Calculated properties

HSE06 on r2SCAN+rVV10 geometries predicts that 2H-WS2 (P63/mmc) with Te on 6.25% of the S sites (2.3×10²¹ cm⁻³) (bulk layered crystal, periodic array of neutral dopants, at the undoped r2SCAN+rVV10 lattice, no spin-orbit coupling) (remark: not checked against measurements) has an energy shift on doping of the lowest component of the split conduction band minimum of -0.136 eV, a spectral weight carried by the lowest level arising from the conduction-band-edge splitting of 48 %, a doping-induced shift of the second-lowest level of the split conduction band edge of -0.033 eV, a spectral weight (split conduction band edge, 2nd-lowest level) of 32 %, an energy shift upon doping of the third-lowest level of the split conduction band minimum of 0.021 eV and a spectral weight of the third-lowest level of the split bottom of the conduction band of 16 %.

HSE06 on r2SCAN geometries gives cubic SrTiO3 (Pm-3m) doped with Ce on 6.25% of the Ti sites (1.0×10²¹ cm⁻³) (periodically repeated neutral dopants, lattice constants fixed at the undoped r2SCAN values, no SOC) (remark: not checked against measurements; forms that distort the whole host were lower) an energy shift on doping of the lowest component of the split conduction band minimum of 0.067 eV, a spectral weight carried by the lowest level arising from the conduction-band-edge splitting of 80 %, a doping-induced shift of the second-lowest level of the split conduction band edge of 0.387 eV and a spectral weight (split conduction band edge, 2nd-lowest level) of 17 %.

TASK on r2SCAN+rVV10 geometries predicts that 2H-WSe2 (P63/mmc) with Ti on 4.17% of the W sites (6.7×10²⁰ cm⁻³) (bulk layered crystal, periodic array of neutral dopants, at the undoped r2SCAN+rVV10 lattice, no spin-orbit coupling) (remark: not checked against measurements; its carriers are neither clearly free nor bound) has a shift due to doping of the lowest-lying minority-spin state of the split conduction band minimum (CBM) of 0.018 eV, a minority-spin spectral weight of the lowest CBM sublevel of 39 %, a ΔE on doping, 2nd-lowest split CBM level (minority spin) of 0.101 eV and a spectral weight of the 2nd-lowest sublevel of the split CB edge for minority spin of 56 %.

HSE06 on r2SCAN geometries gives P-4m2 GaAlAs2 with 6.8×10²⁰ C atoms/cm³ occupying 3.12% of the As positions (chemically ordered alloy, periodic neutral impurities, r2SCAN lattice of the undoped host, spin-orbit coupling neglected) (remark: not checked against measurements) an energy shift on doping of the lowest component of the split conduction band minimum of -0.138 eV, a spectral weight carried by the lowest level arising from the conduction-band-edge splitting of 24 %, a doping-induced shift of the second-lowest level of the split conduction band edge of 0.064 eV and a spectral weight (split conduction band edge, 2nd-lowest level) of 74 %.

TASK on r2SCAN+rVV10 geometries predicts that 2H-MoS2 (space group P63/mmc) with Sb replacing 2.08% of the S atoms (7.7×10²⁰ cm⁻³) (layered bulk crystal, periodic neutral dopants, pristine r2SCAN+rVV10 cell, no SOC) (remark: not checked against measurements) has an energy shift on doping of the lowest component of the split conduction band minimum of -0.015 eV, a spectral weight carried by the lowest level arising from the conduction-band-edge splitting of 85 %, a doping-induced shift of the second-lowest level of the split conduction band edge of 0.084 eV and a spectral weight (split conduction band edge, 2nd-lowest level) of 8 %.

LAK on r2SCAN+rVV10 geometries gives 2H-MoS2 (space group P63/mmc) with Ti replacing 2% of the Mo atoms (3.7×10²⁰ cm⁻³) (layered bulk crystal, periodic neutral dopants, pristine r2SCAN+rVV10 cell, no SOC) (remark: not checked against measurements; its carriers just fill a band of the ordered array, and might be free in a random alloy) an energy shift on doping of the lowest component of the split conduction band minimum of 0.024 eV, a spectral weight carried by the lowest level arising from the conduction-band-edge splitting of 89 %, a doping-induced shift of the second-lowest level of the split conduction band edge of 0.070 eV and a spectral weight (split conduction band edge, 2nd-lowest level) of 8 %.

TASK on r2SCAN geometries gives the Fd-3m germanium host with magnesium impurities at 3.12% occupancy of the Ge site (1.4×10²¹ cm⁻³) (neutral dopants in a periodic supercell, undoped r2SCAN lattice parameters, without SOC, CBM taken at L) (remark: not checked against measurements) an energy shift on doping of the lowest component of the split conduction band minimum of 0.085 eV, a spectral weight carried by the lowest level arising from the conduction-band-edge splitting of 70 %, a doping-induced shift of the second-lowest level of the split conduction band edge of 0.590 eV and a spectral weight (split conduction band edge, 2nd-lowest level) of 11 %.

HSE06 on r2SCAN+rVV10 geometries predicts that γ-polytype InSe (R3m) where Sn occupies 6.25% of the In sites, dopant density 1.1 × 10²¹ cm⁻³ (bulk, supercell with neutral dopants, site next to 3 Se and 1 In in the upper (+z) half-layer, fixed undoped r2SCAN+rVV10 lattice, Wyckoff site symmetry 3m, spin-orbit coupling omitted) (remark: not checked against measurements; another form is close in energy, and other methods may prefer it; its carriers are neither clearly free nor bound; the conduction band edge is ill-defined) has a shift due to doping of the lowest-lying minority-spin state of the split conduction band minimum (CBM) of -0.385 eV, a minority-spin spectral weight of the lowest CBM sublevel of 57 %, a ΔE on doping, 2nd-lowest split CBM level (minority spin) of 0.228 eV and a spectral weight of the 2nd-lowest sublevel of the split CB edge for minority spin of 41 %.

LAK on r2SCAN geometries gives bulk SiGe (F-43m) in which V substitutes for 6.25% of the Ge (N_V = 1.5×10²¹ cm⁻³) (chemically ordered alloy, periodic neutral impurities, r2SCAN lattice of the undoped host, spin-orbit coupling neglected) (remark: not checked against measurements; the conduction band edge is ill-defined) a dopant-induced energy shift of the lowest level arising from conduction-band-edge splitting in the majority-spin channel of -1.730 eV, a spectral weight carried by the lowest component of the split majority-spin conduction band edge of 7 %, a ΔE on doping (2nd-lowest sublevel of the split CB edge, majority spin) of 0.100 eV, a majority-spin spectral weight of the second-lowest level of the split bottom of the conduction band of 43 %, a shift on doping of the third-lowest level of the split conduction band edge (majority spin) of 0.470 eV and a percentage spectral weight of the third-lowest split CBM level, majority-spin channel of 41 %.

r2SCAN gives heavily doped CdTe (F-43m) with 6.25% substitution of Te by N ([N] = 9.0×10²⁰ cm⁻³) (periodic dopant array, charge state q = 0, cell fixed to the undoped r2SCAN+rVV10 lattice, no SOC) (remark: not checked against measurements) an energy shift on doping of the lowest component of the split conduction band minimum of -0.358 eV, a spectral weight carried by the lowest level arising from the conduction-band-edge splitting of 85 %, a doping-induced shift of the second-lowest level of the split conduction band edge of 1.594 eV and a spectral weight (split conduction band edge, 2nd-lowest level) of 11 %.

r2SCAN gives Be-doped 3C-SiC (F-43m) with 3.12% of the C sites substituted (1.5×10²¹ cm⁻³) (ordered doping, neutral -42m-symmetry centers, lattice parameters constrained to undoped r2SCAN values, excluding spin-orbit coupling) (remark: not checked against measurements; another form is close in energy, and other methods may prefer it) a shift due to doping of the lowest-lying minority-spin state of the split conduction band minimum (CBM) of 0.080 eV, a minority-spin spectral weight of the lowest CBM sublevel of 33 %, a ΔE on doping, 2nd-lowest split CBM level (minority spin) of 0.153 eV and a spectral weight of the 2nd-lowest sublevel of the split CB edge for minority spin of 63 %.